Q: What does r²SCAN give for CuRh2 in P-3m1, No. 164?
A: The resistivity times mean free path, ρλ (in the basal plane) is 5.408 10⁻¹⁶ Ω m² and the resistivity times mean free path, ρλ (along c) is 6.678 10⁻¹⁶ Ω m².

Q: What does r²SCAN give for Mg2ScSn in P4/mmm, No. 123?
A: The resistivity times mean free path, ρλ (in the basal plane) is 16.41 10⁻¹⁶ Ω m² and the resistivity times mean free path, ρλ (along c) is 17.87 10⁻¹⁶ Ω m².

Q: What does r²SCAN give for C2TaV in R-3m, No. 166?
A: The resistivity times mean free path, ρλ (in the basal plane) is 8.579 10⁻¹⁶ Ω m² and the resistivity times mean free path, ρλ (along c) is 11.92 10⁻¹⁶ Ω m².

Q: What does GGA-PBEsol give for NiRu2Sc3 in P4/mmm, No. 123?
A: The resistivity times mean free path, ρλ (in the basal plane) is 15.85 10⁻¹⁶ Ω m², the resistivity times mean free path, ρλ (along c) is 13.07 10⁻¹⁶ Ω m², the Poisson's ratio (Hill average) is 0.309, the longitudinal speed of sound in a polycrystal is 5.669 km/s, the transverse speed of sound in a polycrystal is 2.979 km/s and the elastic Debye temperature is 396.4 K.

Task: estimate the r²SCAN result for SnTaTi2 in P4/mmm, No. 123.
Answer: resistivity times mean free path, ρλ (in the basal plane) 14.55 10⁻¹⁶ Ω m² and resistivity times mean free path, ρλ (along c) 12.76 10⁻¹⁶ Ω m²

Task: estimate the r²SCAN result for GaNb2Ta in P4/mmm, No. 123.
Answer: resistivity times mean free path, ρλ (in the basal plane) 19.68 10⁻¹⁶ Ω m² and resistivity times mean free path, ρλ (along c) 14.44 10⁻¹⁶ Ω m²

Task: estimate the r²SCAN result for MgScSe2 in P4/mmm, No. 123.
Answer: resistivity times mean free path, ρλ (in the basal plane) 14.90 10⁻¹⁶ Ω m² and resistivity times mean free path, ρλ (along c) 17.88 10⁻¹⁶ Ω m²

Q: What does GGA-PBEsol give for ordered ScMg0.5Zn0.5 in P4/mmm, No. 123?
A: The resistivity times mean free path, ρλ (in the basal plane) is 19.52 10⁻¹⁶ Ω m², the resistivity times mean free path, ρλ (along c) is 10.81 10⁻¹⁶ Ω m², the Poisson's ratio (Hill average) is 0.272, the longitudinal speed of sound in a polycrystal is 5.350 km/s, the transverse speed of sound in a polycrystal is 2.995 km/s and the elastic Debye temperature is 363.2 K.

Task: estimate the GGA-PBEsol result for PdSi2Y in R-3m, No. 166 (on the lattice of YPdGe2).
Answer: resistivity times mean free path, ρλ (in the basal plane) 14.41 10⁻¹⁶ Ω m² and resistivity times mean free path, ρλ (along c) 16.26 10⁻¹⁶ Ω m²

Task: estimate the r²SCAN result for YRh in P63/mmc.
Answer: resistivity times mean free path, ρλ (in the basal plane) 20.40 10⁻¹⁶ Ω m² and resistivity times mean free path, ρλ (along c) 18.57 10⁻¹⁶ Ω m²

Q: What does GGA-PBEsol give for SrCaLa2Rh in P4/mmm?
A: The resistivity times mean free path, ρλ (in the basal plane) is 20.53 10⁻¹⁶ Ω m², the resistivity times mean free path, ρλ (along c) is 28.84 10⁻¹⁶ Ω m², the Poisson's ratio (Hill average) is 0.290, the longitudinal speed of sound in a polycrystal is 3.516 km/s, the transverse speed of sound in a polycrystal is 1.911 km/s and the elastic Debye temperature is 192.1 K.

Task: estimate the r²SCAN result for VZnZr2 in P4/mmm, No. 123 (on the lattice of Ti2VZn).
Answer: resistivity times mean free path, ρλ (in the basal plane) 6.543 10⁻¹⁶ Ω m² and resistivity times mean free path, ρλ (along c) 10.91 10⁻¹⁶ Ω m²

Q: What does GGA-PBEsol give for Zr2NbC2N in P-3m1?
A: The resistivity times mean free path, ρλ (in the basal plane) is 11.49 10⁻¹⁶ Ω m², the resistivity times mean free path, ρλ (along c) is 18.52 10⁻¹⁶ Ω m², the Poisson's ratio (Hill average) is 0.219, the longitudinal speed of sound in a polycrystal is 8.429 km/s, the transverse speed of sound in a polycrystal is 5.058 km/s and the elastic Debye temperature is 731.0 K.

Task: estimate the DFT-LDA result for silicon arsenide in I4mm, No. 107.
Answer: resistivity times mean free path, ρλ (in the basal plane) 7.889 10⁻¹⁶ Ω m² and resistivity times mean free path, ρλ (along c) 54.72 10⁻¹⁶ Ω m²

Q: What does SG4 give for BaCuSi in P-6m2?
A: The resistivity times mean free path, ρλ (in the basal plane) is 11.13 10⁻¹⁶ Ω m² and the resistivity times mean free path, ρλ (along c) is 93.12 10⁻¹⁶ Ω m².

Task: estimate the r²SCAN result for Pd3Zr in I4/mmm, No. 139.
Answer: resistivity times mean free path, ρλ (in the basal plane) 15.88 10⁻¹⁶ Ω m² and resistivity times mean free path, ρλ (along c) 16.80 10⁻¹⁶ Ω m²